Calculated properties

Within ωB97M-V//ωB97X-D3(BJ), the gas-phase exchange reaction V(N(CH3)2)4 + SiH2Cl2 → V(N(CH3)2)3Cl + SiH2ClN(CH3)2 (remark: not checked against measurements; part of the path wasn't followed, so the barrier may be higher) is found to have an activation enthalpy at 298 K (from separated reactants, doublet path) of 19.2 kJ/mol.

the aqueous conversion of [Hf(H3SiO4)2(H2O)6]²⁺ (dodecahedral, singlet, ligand bound by 2 O, protonated at O ×6) to [Hf(H3SiO4)2(H2O)5]²⁺ (pentagonal bipyramidal, singlet, ligand bound by 2 O, protonated at O ×6) (balanced by liquid water; ligand, in any protonation state: silicate) was studied in PBE0-D3(BJ)/SMD//B3LYP-D4 with no outer waters (remark: not checked against measurements), where its standard Gibbs energy change at 25 °C equals -22.4 kJ/mol.

Within r²SCAN+rVV10, P42/nmc tetragonal Hf0.25Zr0.75O2, La on 6.25% of cation sites, compensating O vacancies on 1.56% of O sites (cell and ions relaxed to zero stress, single Zr23Hf7La2O63 SQS cell) is found to have an effective coordination number of O of 3.3 and a mean bond length of O of 2.155 Å.

Within harmonic transition-state theory on rev-vdW-DF2, the reaction Ti(CH3CH(CH2)CH3)CpCl2* → Ti(CH3C(CH2)CH3)CpCl2* + H* on Al-terminated γ-TiAl(110) (remark: this method missed its lab check on barriers; the barrier may be far too high, as the path may not begin at the reactant's lowest pose; further bonds break past the saddle) is found to have a log10 of the forward rate constant in s⁻¹ (200 °C) of 7.0, a log10 of the forward rate constant in s⁻¹ (300 °C) of 8.0, a log10 of the forward rate constant in s⁻¹ (400 °C) of 8.8 and a log10 of the backward rate constant in s⁻¹ (300 °C, per site at unit coverages) of 9.8.

A surface Hf atom (bonded to 6 O, and to Cl of the adsorbate; 1.9 Å below the adsorbate-free surface's top heavy atom; one of 2 alike) beside intact adsorbed WCl6 on hydroxylated monoclinic HfO2(-111) surface (2.3 terminal OH/nm², 2.3 bridging OH/nm²) (0.76 nm⁻² coverage) was studied in r²SCAN+rVV10 (remark: at best metastable, as a reacted form is lower; a bond of the surface opens), where its shortest bond length Hf-O equals 2.01 Å, its longest bond length Hf-O equals 2.30 Å and its bond length Hf-Cl (to the adsorbate) equals 2.79 Å.

Within DFT-HSE06, interstitial O near the Al2O3/Ge(001) interface (1.5 Å into the Ge from interface 2, the lower (001) face of Ge against Al2O3, bonded to 2 Ge at charge 0, bonded to 1 Al + 2 Ge at charge -2) (remark: one site in one model; one charge is only metastable; not converged with the cell's size; this method missed its lab check; includes rebonding) is found to have a mass-weighted displacement ΔQ between the charge states (0/-2) of 14.4 amu^½ Å.

Within G0W0@ωB97X-D3(BJ)//ωB97X-D3(BJ), gaseous ZrF4(PMe3) (name: tetrafluoro(trimethylphosphine)zirconium) (remark: not checked against measurements) is found to have a binding energy of occupied level 7 (counted from the highest, with levels of like energy grouped) of 15.0 eV, a binding energy of occupied level 8 (counted from the highest, with levels of like energy grouped) of 15.4 eV, a binding energy of occupied level 9 (counted from the highest, with levels of like energy grouped) of 15.7 eV, a binding energy of occupied level 10 (counted from the highest, with levels of like energy grouped) of 16.2 eV, a binding energy of occupied level 11 (counted from the highest, with levels of like energy grouped) of 18.6 eV and a binding energy of occupied level 12 (counted from the highest, with levels of like energy grouped) of 23.3 eV.

Within r²SCAN molecular dynamics, one impact of a neutral 25 eV Ar atom on initially bare Cu(111) after adding 9.1 Cl per nm² (normal incidence, aimed 0.1 Å from the highest Cu atom, on a line passing 1.83 Å from an Cl 1.6 Å above the top and 1.97 Å from an Cl 1.6 Å above the top, slab at 0 K) (remark: the adsorbed layer starts crowded, so much of this may come from its strain's release; one trajectory, not a mean) is found to have a kinetic energy of the atoms that stay (at the run's end, after 551 fs) of 4.22 eV, a gain in potential energy (at the run's end, after 551 fs) of 4.46 eV and an energy carried off by the damping that stands for the surrounding solid (at the run's end, after 551 fs) of 15.73 eV.

Within LC-ωPBE, a silicon dangling bond back-bonded to three carbon atoms near the interface of SiO2 with the (1-100) face of 4H-SiC (0.2 Å into the 4H-SiC from interface 1, total charge 0, reaction: Si• + H2O → Si-OH + H) (remark: one path at one site in one model; the products have a lower arrangement; not checked against measurements) is found to have a reverse barrier of 1.00 eV and a reaction energy (final less initial state) of 0.44 eV.

P42/nmc tetragonal HfO2, La on 6.25% of cation sites, compensating O vacancies on 1.56% of O sites (lattice-matched to the polar phase's (111) plane under +3% biaxial strain, own minimum-energy orientation, cation disorder from a single Hf30La2O63 SQS) was studied in r²SCAN+rVV10 (remark: not checked against measurements; the tetragonal cell is distorted, and is tetragonal only on average), where its shortest edge of the pseudocubic cell equals 5.144 Å, its middle edge of the pseudocubic cell equals 5.150 Å and its longest edge of the pseudocubic cell equals 5.238 Å.

Within RPBE//rev-vdW-DF2, the reaction Sc(Me-amd)Cp2* → Sc(CH3NC(CH3)NCH2)Cp2* + H* on Al/Sc-terminated Al3Sc(111) precovered with 3.4 C2H5 per nm² (2.03 nm² cell, Me-amd: N,N'-dimethylacetamidinate) (remark: the reactant is unbound in this method, so this means little) is found to have an activation barrier from the adsorbed reactant of 1.71 eV.

the reaction IrO(cod)* → Ir(cod)* + O* on Ir(100) (cod: 1,5-cyclooctadiene) was studied in optB88-vdW//rev-vdW-DF2 (remark: this method puts whole depositions too far uphill), where its reaction energy (each species adsorbed separately) equals -0.46 eV.

Within r²SCAN ΔSCF, an O atom (neighbours Ga at 1.89 Å (which has 4 O), Ga at 1.93 Å (4 O), Ga at 1.97 Å (5 O); 2.45 Å from the defect) at an O vacancy holding two H (charge 0; as two H on metals; the missing O was bonded to 3 Ga; nearest metals Ga at 1.6 Å, Ga at 2.1 Å, Ga at 2.4 Å, In at 3.3 Å and Ga at 3.4 Å) in amorphous In-Ga oxide (In:Ga = 1:1) (remark: not checked against measurements; a learned potential made the glass; includes a lasting rearrangement of the glass) is found to have a core-level O 1s binding-energy shift (relative to its element's mean in the defect-free film) of 1.01 eV.

An ordered monolayer of the phosphonic acid C7H9O3P (R-PO(OH)2 → RPO3H* + ½ H2, R = benzyl) on unfunctionalized NiAl(110) (4.33 molecules/nm², 2 per cell) was studied in optB88-vdW on rev-vdW-DF2 geometries (remark: not checked against measurements; noisy by about 0.05 eV), where its work function of the uncoated surface equals 4.87 eV.

gaseous BH2(OSiMe3) (name: (trimethylsiloxy)borane) was studied in binary-encounter-Bethe (BEB) theory on G0W0 levels//ωB97X-D3(BJ) (remark: not checked against measurements), where its electron energy at the peak of the ionization cross section equals 73 eV.

Within rev-vdW-DF2, surface Ni(PF3)4 splitting into Ni(PF3)3 and PF3, all adsorbed, on Ni/Si-terminated NiSi(111) precovered with 2.6 N(CH3)2 per nm² (A = 1.54 nm²) (remark: this method missed its lab check on clean surfaces' barriers; the clean surface was searched harder than the layer; no saddle was found on the path) is found to have an energy of the proposed path's top less that on the clean surface, both relative to the gas of 0.21 eV.

An O atom (bonded to 2 In, 1 Ga and 1 Zn; 2.76 Å from the defect) at an O vacancy holding two H (charge 0; as two H on metals; the missing O was bonded to 2 In and 1 Zn; nearest metals Zn at 2.0 Å, In at 2.1 Å, Zn at 2.9 Å, In at 3.1 Å and Zn at 3.4 Å) in non-crystalline In–Ga–Zn oxide with [In]:[Ga]:[Zn] = 2:1:2 was studied in DFT-r2SCAN (remark: such values missed their lab check; a learned potential made the glass; includes a lasting rearrangement of the glass), where its quadrupole coupling C_Q of ¹⁷O equals -2.38 MHz and its field-gradient asymmetry η equals 0.06.

Within r²SCAN + Kubo-Greenwood on PBEsol geometries, randomly distributed substitutional Rh on Ti sites in orthorhombic TiSi2 (space group Fddd) (2.9 defects per 100 lattice sites, i.e. 9% of the Ti sublattice, static lattice, directionally averaged) is found to have a residual resistivity of 114 μΩ cm and a residual resistivity per defect concentration of 40 μΩ cm per % of sites.

ZnTe (F-43m) at 6.25% P occupancy of the Te site (1.1×10²¹ P atoms per cm³) (ordered doping with neutral centers, lattice parameters constrained to undoped r2SCAN+rVV10 values, excluding spin-orbit coupling) was studied in DFT-r2SCAN (remark: not checked against measurements), where its Fermi level below the valence band edge (undoped host with as many holes in jellium) equals 0.250 eV.

a near-interface Ge dangling bond with three Ge back-bonds at GeO2/Ge(001) (0.9 Å into the Ge from interface 1, total charge 0, reaction: Ge• + H2O → Ge-OH + H) was studied in HISS (remark: one path at one site in one model; the bonds that change differ from those named; the released atom ends up bonded, not free; an end point may not be fully relaxed; may include a change elsewhere in the stack; more than one step, with one saddle converged; not checked against measurements), where its energy of the transition state relative to the neutral dangling bond alone and H2O in the gas equals 1.83 eV.

Within DFT-r2SCAN, a Be–Ti defect pair (Be_Ga–Ti_Ga) in monoclinic Ga2O3 (charge 0, on the Ga site with 4 O at 1.84 to 1.87 Å and the Ga site with 6 O at 1.94 to 2.08 Å, atom: O with 1 Ti at 1.81 Å, 1 Be at 1.87 Å and 1 Ga at 2.03 Å, 1.8 Å from the defect) is found to have a Bader charge of O (ground state) of -1.24 e and a change in the Bader charge of O (from the perfect crystal) of 0.06 e.

a silicon vacancy (V_Si) in the vicinity of the Si(111)-SiO2 interface (depth 1.5 Å in Si (interface 2), site coordinated by 4 Si) was studied in DFT-HSE06 (remark: one site in one model), where its net spin moment (charge state -2) equals 0.00 μB and its shortest distance across the vacancy, Si-Si (charge state -2) equals 2.58 Å.

Within r²SCAN+rVV10, the reaction H2O → OH* + H* (dissociative adsorption) on clean Si(100) with a buckled-dimer p(2×2) reconstruction (simulation cell of area 1.18 nm²) (remark: not checked against measurements) is found to have an adsorption energy before reaction (negative if bound) of -0.95 eV and a reaction energy (from the separated reactants to the product, at the best site found) of -2.73 eV.

Within DFT (LDA), Hf0.5Zr0.5O2:Ce (Pca2₁, Ce on 12.5% of cation sites) (ε = 0% (biaxial), (111) film, Hf14Zr14Ce4O64 SQS supercell, uniform P reversal, spacer and polar layers trading places) (remark: not checked against measurements) is found to have a switching barrier of 30.1 meV per formula unit, an energy of the reversed state relative to the start, with the dopants left in place of 5.1 meV per formula unit and a spontaneous polarization (half the charge switched along c) of 49.4 μC/cm².

An O atom (bonded to 2 Ga; 3.28 Å from the defect) at an O vacancy holding one H (charge +1; as H on metal; the missing O was bonded to 2 In and 1 Ga; nearest metals In at 1.9 Å, In at 2.1 Å, Ga at 2.8 Å, Zn at 3.3 Å and Ga at 3.4 Å) in non-crystalline In–Ga–Zn oxide with [In]:[Ga]:[Zn] = 1:3:2 was studied in DFT-r2SCAN (remark: such values missed their lab check; a learned potential made the glass), where its quadrupole coupling C_Q of ¹⁷O equals -5.07 MHz and its field-gradient asymmetry η equals 0.82.

a bilayer of MoSiGeN4 (N-Si-N-Mo-N-Ge-N from the bottom) on WSi2N4 in AbBcBbA AcCbCcA stacking (stacking written from the bottom layer up, anion sites capitalized, lattice mismatch fully accommodated by strain) was studied in DFT (LDA) (remark: not checked against measurements), where its energy relative to AbBcBbA BaAcAaB stacking equals 67.02 meV per unit cell, its interlayer spacing between the facing atomic planes equals 3.617 Å and its electrostatic potential step (vacuum above minus below) equals -563.6 mV.

Within rev-vdW-DF2, the reaction Al(N(CH3)2)3I* → Al(N(CH3)2)2I* + N(CH3)2* on Al/Cu-terminated η2-CuAl(001) (axes b < c < a) (remark: this method puts whole depositions too far uphill) is found to have a reaction energy (each species adsorbed separately) of -0.32 eV.

Within r²SCAN with HSE06 band edges, the As interstitial (As_i) in monoclinic WO3 (space group P21/c) (remark: a lower state may be missing; a charge may not be stable; a further charge may be stable) is found to have a highest stable charge of 5 e.

one scandium atom on free-standing monolayer 1H-WSe2 with oxygen in place of one selenium of the upper face (as adsorbed, incident from above) was studied in r²SCAN+rVV10, where its Bader charge of Sc equals 1.51 e, its Hirshfeld moment of Sc equals 0.41 μB, its net spin moment equals 1 μB, its shortest Sc-O distance equals 1.87 Å, its shortest Sc-Se distance equals 2.67 Å and its shortest Sc-W distance equals 2.75 Å.

Within RPBE on r²SCAN+rVV10 geometries, a shorted capacitor of wurtzite Al0.67Sc0.33N (0001) between Pt(111) electrodes (8 cation planes thick, ordered alloy with zigzag chains of the rarer cation, fcc Pt strained to fit the film, abrupt single-domain model, with Mo in place of the metal of the electrode's first plane at its top interface) (remark: not checked against measurements; an electrode reconstructed; such voltages were far off in lab checks, mostly with the wrong sign) is found to have a built-in voltage (top electron barrier minus bottom, at zero displacement field) of -0.79 V.

Within HSE06 on r²SCAN geometries, BAs (space group F-43m) doped with 5.7×10²⁰ cm⁻³ C occupying 1.56% of the As sublattice (regularly spaced neutral dopants, constrained to the pristine r2SCAN cell, no SO coupling) (remark: not checked against measurements) is found to have a Fermi level below the valence band edge (undoped host with as many holes in rigid bands) of 0.248 eV and a density of states at the Fermi level (undoped host with as many holes in rigid bands) of 3.6e+21 per eV per cm³.

An H atom (neighbours Zn at 1.72 Å (which has 4 O), In at 2.05 Å (4 O); nearest O at 2.79 and 2.85 Å) at an O vacancy holding two H (charge 0; as two H on metals; the missing O was bonded to 2 In and 1 Zn; nearest metals Zn at 1.9 Å, In at 2.2 Å, In at 2.4 Å, Zn at 3.2 Å and In at 3.4 Å) in amorphous In-Zn-O with In:Zn = 5:1 was studied in LAK on r²SCAN geometries (remark: such values missed their lab check, which had only other elements; a learned potential made the glass; the structure isn't a minimum in HSE06), where its quadrupole coupling C_Q of ²H equals 0.040 MHz and its field-gradient asymmetry η equals 0.61.